Task: estimate the r2SCAN+rVV10 result for a single B adatom on Au(111).
Answer: d_TS(ad–Au), shortest, lowest-barrier hop 1.96 angstrom, saddle-point height over the outermost atom of the clean surface, lowest-energy hopping path 0.66 angstrom, Bader charge in the transition state (TS) of the easiest hop 0.62 e and adatom local spin magnetic moment, magnitude, by Hirshfeld analysis at the saddle of the minimum-barrier hop 0.00 Bohr magnetons